We ran MACE-MPA-0 (machine-learned potential) on HfSi4C5 (I-4, tetragonal) and found that its average volume per atom is 11.6 Å³ per atom.

When ReMoO6 (P42_12, tetragonal) (-3% isotropic strain within the (100) plane) is calculated with PET-OMat-S (machine-learned potential), the average volume per atom is 13.3 Å³ per atom.

We ran SevenNet-0 (machine-learned potential) on Li2VNbO6 (R-3, rhombohedral) and found that its average volume per atom is 10.3 Å³ per atom.

We ran MEAM (force field) on Co2Cu (I4/mcm, tetragonal) (at a pressure of 6 GPa) and found that its average volume per atom is 12.1 Å³ per atom.

We ran MACE-MPA-0+D3(BJ) (machine-learned potential) on AlB7P8 (P-6m2, hexagonal) (remark: doubtful: it relaxed to a cell whose proportions differ from the given one's by over 8%) and found that its average volume per atom is 16.8 Å³ per atom.

We ran PBEsol on ordered PbGe0.5Si0.5O4 (Cmm2, orthorhombic) and found that its average volume per atom is 11.2 Å³ per atom.

We ran PBEsol on Sn2Ge5Si (P3m1) and found that its average volume per atom is 25.2 Å³ per atom.

When YCoGa5 (P4/mmm, tetragonal) (at a pressure of 6 GPa) is calculated with PBE, the average volume per atom is 16.4 Å³ per atom.